Calculations on O2 on a monolayer of Zn on Re(0001) at -3.5% strain, with oxygen at 1/4 ML with the mean of r2SCAN and BEEF-vdW yield a O2 dissociation barrier of 0.00 eV, a O2 dissociative adsorption energy of -3.49 eV and a work function before O2 arrives of 5.73 eV.